| compound | symmetry | case | functional | separation between the germanium atom and each of its 4 nearest indium atoms [angstrom] | spring constant along the Ge–In axis for each of the 4 nearest In atoms [eV/Å²] |
|---|---|---|---|---|---|
| zinc-blende InP | F-43m | Ge on P's site, charge -1 | PBEsol | 2.56 | 7.1 |